Calculated properties

1. CuPtPSe2 (Cmc21): r2SCAN+rVV10 net magnetic moment 0.00 μB/atom
2. Ta3CoAl2C (Fd-3m): r2SCAN meta-GGA net magnetic moment 0.00 μB/atom
3. BaCuS3 (P2_1): r2SCANh net magnetic moment 0.00 μB/atom
4. ZnBeSi2N4 (Pc): HSE06+D3 net magnetic moment 0.00 μB/atom